Calculated properties

LDA on r²SCAN+rVV10 geometries run on M-phase (P21/c) Hf0.5Zr0.5O2 (011) film with 8 layers of metal ions and vacuum on both sides, alternating Hf/Zr layers, coverage of 5 H2O per 38 Å² surface cell on each side (remark: the same calculation in r2SCAN+rVV10 missed its lab check) finished: surface energy γ (mean of both faces, relative to the crystal and free H2O at 0 K) = -1.46 J/m2, reaction energy per H2O taken up by the bare film (negative if exothermic) = -1.511 eV
r²SCAN on r²SCAN+rVV10 geometries run on unsupported 6-cation-layer ZrO2 (001) slab cleaved from the centrosymmetric orthorhombic Pbcn phase, indices for (a, b, c) = (5.0, 5.6, 5.2) Å, 2 H2O(ads) per 28 Å² on each side (remark: the same calculation in r2SCAN+rVV10 missed its lab check; the Pbcn crystal isn't quite a minimum; it may have no barrier to the lower form; only metastable) finished: surface energy γ (mean of both faces, relative to the crystal and free H2O at 0 K) = -0.24 J/m2
r²SCAN+rVV10 run on free-standing (100) slab of polar orthorhombic (Pca21) HfO2 with 6 cation layers, unpassivated film, in-plane lattice biaxially strained by -1.5%, c is the polar axis (remark: not checked against measurements) finished: surface energy γ (mean of both faces, relative to the equally strained crystal) = 2.01 J/m2, ΔE vs. unstrained bulk m-phase (P21/c) = 579.5 meV per cation, excess energy of the equally strained parent bulk over the zero-strain bulk monoclinic polymorph (P21/c) = 65.9 meV per cation, absolute vacuum-level difference between the two surfaces = 0.00 eV